When δ-Ni5Ga3 (+3% uniaxial strain along [100]) is calculated with DFT-PBE, the density of electronic states g(E) within roughly 0.2 eV on either side of the Fermi level is 0.458 states/eV per atom, the strain energy per atom is 2.951 meV per atom and the tension-positive uniaxial stress is 2.932 GPa.
We ran PET-MAD-S 1.6+D3(BJ) (machine-learned potential) on ZrSSe [C2/m] and found that its mean atomic volume is 24.2 Å3/atom.